B2GP-PLYP-D3(BJ)//ωB97X-D3(BJ) run on gas-phase dissociative ionization e⁻ + VMe3 → VMe2⁺ (rearranged) + CH3 + 2 e⁻ (remark: not checked against measurements) finished: 0 K thermochemical limit for the reaction = 8.64 eV
PBEsol ΔSCF on r2SCAN geometries run on 4H-SiC (P63mc), interstitial W, 4H polytype, charge 0, atom: Si with 4 C at 1.78 to 2.02 Å and 1 W at 2.24 Å, 2.2 Å from the defect (remark: such values missed their lab check; the frozen core may make Si's shifts 10 to 20% too large) finished: ΔE_B(Si 2p) relative to the same site in the perfect lattice = 0.08 eV, Si 2p core-level shift with respect to the site-averaged pristine bulk value = 0.10 eV
r2SCAN run on In2O3 in the amorphous phase, 18 non-hydroxyl O atoms (those within 4 Å of the defect) at an O vacancy holding two H (charge +2; as one H on metal and a hydroxyl; the missing O was bonded to 4 In; nearest metals In at 2.1 Å, In at 2.5 Å, In at 2.8 Å, In at 2.9 Å and In at 3.5 Å) (remark: not checked against measurements; a learned potential made the glass; without the cell's charged background, about 0.2 eV higher per unit of positive charge) finished: mean initial-state O 1s core-level shift (CLS) in binding energy vs. the same atoms without the defect = 0.14 eV
RPBE run on substitutional Ag on the Al site at the Σ5 (210)[001] symmetric tilt grain boundary in L1₂-ordered Al3Sc, A = 1.12 nm² per solute (remark: not checked against measurements) finished: minimum segregation energy over all sites, relative to a substitutional site in bulk Al3Sc (negative if bound) = -0.49 eV
HISS + transition-state theory with r2SCAN prefactors run on V_O in amorphous In-Ga-Zn-O (In:Ga:Zn = 4:1:1 at. ratio), sample #3, 174 atoms (remark: a learned potential made the glass; not checked against measurements) finished: log10 of the defect diffusion coefficient in cm²/s for charge state +2 at 100 °C = -14.8, log10 of the defect diffusion coefficient in cm²/s for charge state +2 at 200 °C = -12.0, log10 of the defect diffusion coefficient in cm²/s for charge state +2 at 300 °C = -10.2, log10 of the defect diffusion coefficient in cm²/s for charge state +2 at 400 °C = -9.0
LAK with a full core hole on r2SCAN geometries run on InGaZnO4 in the amorphous phase, O atom (neighbours Zn at 1.94 Å (which has 4 O), Zn at 1.95 Å (4 O), Zn at 2.06 Å (5 O), In at 2.51 Å (6 O); 3.32 Å from the defect) at an O vacancy (charge 0; the missing O was bonded to 2 In and 2 Zn; nearest metals In at 1.7 Å, Zn at 1.8 Å, In at 2.4 Å, Ga at 3.0 Å and Zn at 3.5 Å), 1 eV smearing, energy calibration from the experimental ZnO peak position (remark: not checked against measurements; a learned potential made the glass; includes a lasting rearrangement of the glass) finished: O K-edge absorption cross section at the 1st of 2 peaks = 0.85 Mb, σ_peak (O K-edge, 2nd of 2 peaks) = 0.99 Mb
ωB97M-V//r2SCAN+rVV10 run on amorphous Al2O3 surface bearing 7.2 OH groups per nm², reaction O-H* + SiHCl3 → O-SiHCl2* + HCl, 1.11 nm² periodic slab model (remark: r2SCAN+rVV10 missed its lab check on barriers; one patch of a glass that a learned potential made; other bonds change too; the slab has a lower form) finished: apparent barrier (transition state vs. separated reactants) = -0.97 eV
PBEsol + Landauer transport run on interstitially dissolved O at the 53° asymmetric (12 -10 -2 3)/(-4 -6 10 13) grain boundary of hcp Ru, number 30 of 161 candidate sites, most stable first, ranked by a machine-learned force field, solute areal density 0.77 nm⁻² (remark: the same calculation in r2SCAN missed its lab check on pure metals' clean boundaries) finished: solute contribution to the specific grain boundary resistance = 0.028 fΩ m², area-specific resistance = 0.816 fΩ m², mean R for electrons entering the boundary from the (12 -10 -2 3) grain = 52.7 %, mean R for electrons entering the boundary from the (-4 -6 10 13) grain = 59.8 %, Landauer conductance per unit cross-sectional area = 0.6899 ×10¹⁵ S/m²
HSE06 run on alpha-GeTe (R3m), interstitial Mn finished: nearest-neighbour distance d_NN of Mn (neighbour: Te), charge +2 = 2.70 angstrom, nearest-neighbour distance d_NN of Mn (neighbour: Te), charge +1 = 2.72 angstrom
HSE06 on r2SCAN geometries run on amorphous Ga-Zn oxide (Ga:Zn = 5:1), O atom (neighbours Ga at 1.84 Å (which has 3 O), Ga at 1.87 Å (4 O), Zn at 2.20 Å (5 O), Zn at 2.23 Å (5 O); 2.95 Å from the defect) at an O vacancy (charge +1; the missing O was bonded to 3 Ga; nearest metals Ga at 1.7 Å, Ga at 1.9 Å, Ga at 2.1 Å, Ga at 2.8 Å and Zn at 3.1 Å) (remark: not checked against measurements; a learned potential made the glass; this form is never the stable one in HSE06) finished: ¹⁷O isotropic hyperfine coupling constant = -35.8 MHz, ¹⁷O hyperfine tensor eigenvalue closest to zero = -24.3 MHz, ¹⁷O hyperfine coupling A_yy (intermediate-magnitude principal value) = -24.7 MHz, principal ¹⁷O hyperfine coupling constant of largest magnitude = -58.4 MHz
DD-r2SCAN run on w-AlN, N-on-Al antisite defect, total spin moment of 1 μB in the -1 charge state and 2 μB in the -2 charge state (remark: one vibration describes it poorly; such barriers missed their lab check, and real ones can be far lower) finished: classical activation energy for electron capture at charge -1, from the CC diagram = 0.17 eV
rev-vdW-DF2 on r2SCAN+rVV10 geometries run on amorphous Al2SiO5, reaction Al-O + H2O → Al-OH + H-O of one molecule with one Al-O bond, at one 1.92 Å bond picked for a low transition state, with the attacked Al bonded to 5 O, and the leaving O to 3 Al at angles of 124° and 127° to the bond (remark: the same calculation in r2SCAN+rVV10 missed its lab check on reaction energies; a learned potential made the glass; other bonds change too; the search is unsure in glasses with a metal) finished: reaction energy relative to the gas-phase molecule and the pristine glass (negative = exothermic) = -1.21 eV